First-principles data

When interstitial C near the interfaces of SiO₂ on 4H-SiC(0001) and (000-1) (0.5 Å into the 4H-SiC from interface 1, the Si face, (0001), of 4H-SiC against SiO2, bonded to 2 C + 1 Si at charge +2, bonded to 1 C + 3 Si at charge -2) is calculated with hybrid DFT (HSE06) (remark: one site in one model), the total spin magnetisation in charge state -1 is 1 Bohr magnetons, the shortest bond distance from the C atom, to a neighboring C, charge state -1 is 1.48 Å, the IAO charge of the C atom, charge state -1 is -0.90 e and the maximum Hirshfeld spin moment on a single atom (C), charge state -1 is 0.52 Bohr magnetons. We ran hybrid DFT (HSE06) on an O vacancy next to 2 N incorporated in place of 2 O near the interface of an amorphous SiO₂ film on amorphous InGaZnO₄ in model 2 (0.5 Å into the amorphous InGaZnO4 from interface 2) (remark: one site in one model; the defect moves or rebonds away from this site) and found that its total spin magnetisation in charge state +3 is 1 Bohr magnetons and its maximum Hirshfeld spin moment on a single atom (N), charge state +3 is 0.55 Bohr magnetons.